First-principles data

Formula	Symmetry	Method	Formation energy [eV/atom]
Au3CuSn4	C2/m	PBEsol	-0.2